At the r2SCAN+rVV10 level, Mn 5-atom cluster supported on TiN(111) with a complete F layer occupying the next layer of N sites (remark: an idealized termination; this method missed its lab check; reactions weren't searched for, so a lower one may exist) shows an energy of the surface-bond-breaking configuration relative to the lowest-energy intact configuration of -0.74 eV. At the r2SCAN+rVV10 level, Re_6 on α-cristobalite SiO2(101) with 4.9 F/nm² (remark: this method missed its lab check; reactions weren't searched for, so a lower one may exist) shows an energy of the surface-bond-breaking configuration relative to the lowest-energy intact configuration of -2.39 eV.